{"formula": "CrRb3Te4", "sg": "I-43m, no. 217", "case": "under biaxial strain of -1.5% in the (001) plane", "xc": "HSE06", "total magnetic moment per atom [Bohr magnetons per atom]": 0.1}
{"formula": "GaIn2Sc2N5", "sg": "R3m, no. 160", "case": "pressurized to 10 GPa", "xc": "PBEsol", "relative volume change [%]": -4.422}
{"formula": "Zn2PbO3", "sg": "Immm, no. 71", "xc": "LDA", "polycrystalline transverse sound velocity [km s⁻¹]": 2.612, "Debye temperature ΘD from the average sound velocity [K]": 380.2}
{"formula": "PbGe3O8", "sg": "C2/m, no. 12", "xc": "PBEsol", "directional harmonic mean hole mass ⟨1/mh*⟩⁻¹ [m₀]": 1.555}
{"formula": "SrPbBi4O8", "sg": "Cm", "xc": "r2SCAN+D3(BJ)", "mean bond length between the Pb site and its 7 nearest neighbours [Å]": 2.661}
{"formula": "PtNiW2", "sg": "Cmcm, no. 63", "xc": "PBEsol", "calculated energy band gap [eV]": 0.0}
{"formula": "C4H4As8", "sg": "P21/c", "case": "at 4 GPa", "xc": "PBEsol", "remark": "doubtful: it relaxed to a cell whose proportions differ from the given one's by over 8%", "mean atomic volume [A^3/atom]": 15}
{"formula": "Au3YO6", "sg": "C2/m, no. 12", "xc": "MACE-MPA-0+D3(BJ) (machine-learned potential)", "lowest ω_opt(Γ) (< 0 if imaginary) [cm^-1]": 85.77}
{"formula": "Ni4V2Ge5", "sg": "Ibam", "xc": "r2SCAN", "calculated energy band gap [eV]": 0.0}
{"formula": "BiTh", "sg": "R-3m, no. 166", "case": "ε_[0001] = +2%, uniaxial", "xc": "PBEsol", "remark": "without LO-TO splitting", "ω_max(Γ) [cm^-1]": 126}
{"formula": "CoPt12Ni3", "sg": "P4/mmm", "xc": "r2SCAN", "total magnetic moment per atom [Bohr magnetons per atom]": 0.4}
{"formula": "Sn4SiCGe4", "sg": "P1, no. 1", "xc": "r2SCAN", "mean atomic volume [A^3/atom]": 24}